[LAK] LuNiSi3 (Cmmm): V/N = 16 Å^3/atom